DFT results

the reaction CH3CH2OH* → CH3CH2O* + H* on Ir(111) precovered with 2.9 CH2CHCH2 per nm², 1.03 nm² cell by harmonic transition-state theory on RPBE//rev-vdW-DF2 (remark: the layer rearranges into a higher form than its reference, and a lower one may exist) → log10 of the backward rate constant in site⁻¹ s⁻¹ at 300 °C and unit coverages 9.1
bixbyite In2O3 (Ia-3), Mg on In's site next to Ti on In's site, charge +1, spin 1/2, on the In site with 6 O at a mean 2.18 Å and the In site with 6 O at a mean 2.19 Å, about C1 symmetry, nucleus: O with 1 Ti at 1.93 Å and 3 In at 2.32 to 2.48 Å, 2.25 Å from the atom with the most spin by HSE (remark: a lower, rearranged state exists) → p-projected spin magnetization within the atom's PAW sphere 0.266 electrons